DFT results

LiMgNiIn in F-43m by r2SCAN meta-GGA -> energy of formation -0.26 eV/atom
chalcopyrite copper indium ditelluride by r2SCAN meta-GGA -> energy of formation -0.37 eV/atom; vs expt.: formation enthalpy -107.1 kJ/mol, or -0.2775 eV/atom